First-principles data

At the TASK level, hexagonal Li<sub>6</sub>AsBi in P-6m2, #187 shows a mean electron mass of 0.30 m_e.